Computed values

Formula  Case  Method  Remark  Result
the reaction CH3C(C)C(CH2)CH3* → CH3C(C)C(CH)CH3* + H* on Ru(0001)  -  rev-vdW-DF2  not checked against measurements  reaction energy (each species adsorbed separately) -0.56 eV
Hacac* → acac* + H* on the Mo(111) surface  Hacac: acetylacetone (enol), acac: acetylacetonate  r2SCAN+rVV10//rev-vdW-DF2  not checked against measurements  reaction energy (each species adsorbed separately) -1.17 eV
amorphous SiO2 with a surface OH concentration of 4.1 per nm²  reaction O-H* + (O)2Al(OiPr)* → (O)3Al* + iPrOH (later ligand exchange; following O-H* + AlMe2(OiPr) → O-AlMe(OiPr)* + CH4 and then O-H* + O-AlMe(OiPr)* → (O)2Al(OiPr)* + CH4; the grafted Al is bonded to two O, one OH and one Si of the surface), in-plane supercell area 1.45 nm²  r2SCAN+rVV10  not checked against measurements; one patch of a glass that a learned potential made  reaction energy (to the separated products) 2.49 eV; reaction energy (to the separated products, at the best site found) 2.43 eV; reaction energy (to the adsorbed products, before desorption) 0.17 eV; desorption energy of the gaseous product 2.32 eV